Computed values

decomposition of surface-bound MoO2 to surface-bound MoO and O on Mo(110) with 7.1 coadsorbed C atoms per nm², supercell area of 1.12 nm² by r2SCAN+rVV10//rev-vdW-DF2 (remark: the same calculation in rev-vdW-DF2 missed its lab check on clean surfaces' barriers; the surface itself rearranges; the layer rearranges into a higher form than its reference, and a lower one may exist; the layer rearranges into a lower form than its reference; the layer has a lower arrangement that the search missed; the search may have missed a lower arrangement of the layer; may include a further rebuilding of the surface) => reverse activation barrier from the separately adsorbed products 2.26 eV
SiH2I2* → SiH2I* + I* on Cl-precovered, Si-terminated Mo3Si(110) (8.9 Cl/nm²), supercell area of 1.35 nm² by RPBE//rev-vdW-DF2 (remark: the layer rearranges into a higher form than its reference, and a lower one may exist) => reverse activation barrier from the separately adsorbed products 1.28 eV, apparent activation barrier, referenced to the gas-phase reactant 4.58 eV
reaction Al(hfac)* → Al* + hfac* on Al-terminated θ-CuAl2(001) precovered with 8.2 F per nm², 1.83 nm² cell, hfac: hexafluoroacetylacetonate by rev-vdW-DF2 (remark: this method missed its lab check on clean surfaces' barriers; the surface itself rearranges; the layer rearranges into a lower form than its reference; an adsorbed state may be short-lived; the barrier may be too high, as the path starts above the reactants' lowest state; the layer rearranges into a higher form than its reference, and a lower one may exist; may include a further rebuilding of the surface) => reverse activation barrier from the separately adsorbed products 1.43 eV
elementary step SiH3Cl* → SiH3* + Cl* on tetragonal MoSi2(112) (Si termination) with N(CH3)2 pre-adsorbed at 4.0 per nm², supercell area of 1.24 nm² by RPBE//rev-vdW-DF2 (remark: an adsorbed state may be short-lived; the barrier may be too low, as DFT didn't follow the whole path) => reverse activation barrier from the separately adsorbed products 1.73 eV
SiH2I2* → SiH2I* + I* on the Si-terminated C54 TiSi2(111) surface with 5.9 I/nm² preadsorbed, supercell area of 1.36 nm² by RPBE//rev-vdW-DF2 (remark: the surface itself rearranges; the layer has a lower arrangement that the search missed) => reverse activation barrier from the separately adsorbed products 1.21 eV
reaction AlH(CH3)2* → AlH(CH3)* + CH3* on Al-terminated Al3Ti(110) whose surface already holds 3.6 N(CH3)2 per nm², supercell area of 1.4 nm² by optB88-vdW//rev-vdW-DF2 (remark: the same calculation in rev-vdW-DF2 missed its lab check on clean surfaces' barriers; the layer rearranges into a higher form than its reference, and a lower one may exist; the saddle has no imaginary mode on a rigid slab) => reverse activation barrier from the separately adsorbed products 0.53 eV
decomposition of SiH2Cl2* to SiH2Cl* + Cl* on Co/Si-terminated CoSi(100) preloaded with 1.9 (EtCp)/nm², supercell area of 1.56 nm² by rev-vdW-DF2 (remark: this method missed its lab check on clean surfaces' barriers; the barrier may be too high, as the path starts above the reactants' lowest state) => reverse activation barrier from the separately adsorbed products 0.77 eV, apparent activation barrier, referenced to the gas-phase reactant -1.10 eV
HCOOH* dissociation into HCO* and OH* on Ru(0001) with 5.9 preadsorbed CH3 per nm², supercell area of 1.02 nm² by optB88-vdW//rev-vdW-DF2 (remark: the same calculation in rev-vdW-DF2 missed its lab check on clean surfaces' barriers; an adsorbed state may be short-lived) => reverse activation barrier from the separately adsorbed products 0.75 eV
SiH3CH3* → SiH2CH3* + H* on Cl-precovered, Si-terminated tetragonal WSi2(112) (8.0 Cl/nm²), supercell area of 1.24 nm² by r2SCAN+rVV10//rev-vdW-DF2 (remark: the same calculation in rev-vdW-DF2 missed its lab check on clean surfaces' barriers; the surface itself rearranges; the layer rearranges into a higher form than its reference, and a lower one may exist; the layer rearranges into a lower form than its reference; the layer has a lower arrangement that the search missed; counts from the reactant's rearranged layer; the top may be too high, as its layer is in a higher form than the reactant's; may include a further rebuilding of the surface) => reverse activation barrier from the separately adsorbed products 1.77 eV
elementary step NH* → H* + N* on NH/Ir(211) (9.1 NH nm⁻² preadsorbed), supercell area of 1.09 nm² by rev-vdW-DF2 (remark: this method missed its lab check on clean surfaces' barriers; the layer rearranges into a higher form than its reference, and a lower one may exist; the barrier may be too high, as the path starts above the reactants' lowest state) => reverse activation barrier from the separately adsorbed products 0.81 eV
the reaction Ru(dmbd)* → Ru(CH3C(CH)C(CH2)CH3)* + H* on Ru/Si-terminated CsCl-type RuSi(110) precovered with 14.4 Si per nm², 0.97 nm² cell, dmbd: 2,3-dimethylbutadiene by RPBE//rev-vdW-DF2 (remark: the surface itself rearranges; an adsorbed state may be short-lived; the barrier may be too high, as the path starts above the reactants' lowest state; the layer rearranges into a higher form than its reference, and a lower one may exist; the barrier may be too low, as DFT didn't follow the whole path) => reverse activation barrier from the separately adsorbed products 1.49 eV
breaking of the H–O bond of surface-bound OH, giving H* and O*, on Rh(111) predosed to 9.9 O per nm², supercell area of 1.01 nm² by optB88-vdW//rev-vdW-DF2 (remark: the same calculation in rev-vdW-DF2 missed its lab check on clean surfaces' barriers; the layer rearranges into a higher form than its reference, and a lower one may exist; the search may have missed a lower arrangement of the layer) => reverse activation barrier from the separately adsorbed products 0.82 eV
elementary step Si2H6* → SiH3SiH2* + H* on TaSi2(10-12) (Si termination) with CH3 pre-adsorbed at 7.9 per nm², supercell area of 1.53 nm² by RPBE//rev-vdW-DF2 (remark: the surface itself rearranges; the layer rearranges into a higher form than its reference, and a lower one may exist; an adsorbed state may be short-lived; the layer has a lower arrangement that the search missed; the barrier may be too low, as DFT didn't follow the whole path) => reverse activation barrier from the separately adsorbed products 1.24 eV
NiCl2* decomposition to NiCl* + Cl* over Ni/Si-terminated NiSi(111) with 2.6 atoms/nm² of predeposited silicon, supercell area of 1.16 nm² by RPBE//rev-vdW-DF2 => reverse activation barrier from the separately adsorbed products 1.03 eV, apparent activation barrier, referenced to the gas-phase reactant -2.17 eV, change in transition-state energy from the clean surface, with both energies relative to the gas 0.59 eV
surface step Si3H8* + I* → SiH3SiH2SiH2* + HI* on the Si-terminated NbSi2(10-12) surface carrying 5.2 preadsorbed I per nm², supercell area of 1.53 nm² by rev-vdW-DF2 (remark: this method missed its lab check on clean surfaces' barriers; the layer rearranges into a higher form than its reference, and a lower one may exist; the barrier may be too high, as the path starts above the reactants' lowest state; the surface itself rearranges) => reverse activation barrier from the separately adsorbed products 1.40 eV
the reaction SiH2I2* → SiH2I* + I* on Si-terminated IrSi(011) (axes b < a < c) precovered with 19.1 Ir per nm², 1.57 nm² cell by optB88-vdW//rev-vdW-DF2 (remark: the same calculation in rev-vdW-DF2 missed its lab check on clean surfaces' barriers; the surface itself rearranges; an adsorbed state may be short-lived; the saddle is mainly another motion than the bond's breaking) => reverse activation barrier from the separately adsorbed products 2.15 eV
the reaction SiH3CH3* → CH3* + SiH3* on Si-terminated PtSi(011) (axes b < a < c) precovered with 15.8 Si per nm², 1.58 nm² cell by rev-vdW-DF2 (remark: this method missed its lab check on clean surfaces' barriers; the surface itself rearranges; the layer rearranges into a lower form than its reference; the search may have missed a lower arrangement of the layer) => reverse activation barrier from the separately adsorbed products 3.09 eV
TaCl5* → TaCl4* + Cl* on I-precovered, Al-terminated Al3Ta(110) (4.3 I/nm²), supercell area of 1.4 nm² by optB88-vdW//rev-vdW-DF2 (remark: the same calculation in rev-vdW-DF2 missed its lab check on clean surfaces' barriers; the layer rearranges into a higher form than its reference, and a lower one may exist; an adsorbed state may be short-lived) => reverse activation barrier from the separately adsorbed products 0.41 eV
SiH3Cl* → SiH3* + Cl* on the Si-terminated MnP-type RhSi(011) surface (b < a < c setting) with 12.6 Si nm⁻² preadsorbed, supercell area of 1.58 nm² by optB88-vdW//rev-vdW-DF2 (remark: the same calculation in rev-vdW-DF2 missed its lab check on clean surfaces' barriers; the surface itself rearranges; the search may have missed a lower arrangement of the layer) => reverse activation barrier from the separately adsorbed products 1.40 eV
the reaction SiHCl3* → SiHCl2* + Cl* on Si-terminated CoSi2(111) precovered with 6.3 CH2CHCH2 per nm², 1.12 nm² cell by rev-vdW-DF2 (remark: this method missed its lab check on clean surfaces' barriers; the surface itself rearranges; the layer rearranges into a higher form than its reference, and a lower one may exist; an adsorbed state may be short-lived; the search may have missed a lower arrangement of the layer; the barrier may be too low, as DFT didn't follow the whole path) => reverse activation barrier from the separately adsorbed products 2.01 eV
surface step SiH2I2* → SiHI2* + H* on the Ni termination of δ-Ni2Si(100) (cell axes b < a < c) covered beforehand with 2.9 CH2CHCH2 per nm², supercell area of 1.05 nm² by rev-vdW-DF2 (remark: this method missed its lab check on clean surfaces' barriers; the layer rearranges into a higher form than its reference, and a lower one may exist) => reverse activation barrier from the separately adsorbed products 0.55 eV, apparent activation barrier, referenced to the gas-phase reactant -1.34 eV, change in transition-state energy from the clean surface, with both energies relative to the gas 1.12 eV
CO2* → CO* + O* on Al-terminated RuAl(100) with 11.2 CO nm⁻² preadsorbed, supercell area of 1.07 nm² by RPBE//rev-vdW-DF2 (remark: the layer rearranges into a higher form than its reference, and a lower one may exist) => reverse activation barrier from the separately adsorbed products 0.82 eV, apparent activation barrier, referenced to the gas-phase reactant 2.34 eV
Co(CO)(NO)* → Co(NO)* + CO* on O-precovered (11.0 nm⁻²) Al/Co-terminated CoAl(110), supercell area of 0.91 nm² by optB88-vdW//rev-vdW-DF2 (remark: the same calculation in rev-vdW-DF2 missed its lab check on clean surfaces' barriers; the surface itself rearranges; the layer rearranges into a higher form than its reference, and a lower one may exist; the program warned about an electronic state) => reverse activation barrier from the separately adsorbed products 0.99 eV
splitting of surface-bound AlH(CH3)2 into surface-bound Al(CH3)2 and H on the Al/Sc-terminated (111) face of Al3Sc already carrying 8.6 adsorbed chlorine atoms per square nanometer, supercell area of 1.16 nm² by rev-vdW-DF2 (remark: this method missed its lab check on clean surfaces' barriers; the layer rearranges into a higher form than its reference, and a lower one may exist; the saddle has no imaginary mode on a rigid slab) => reverse activation barrier from the separately adsorbed products 0.37 eV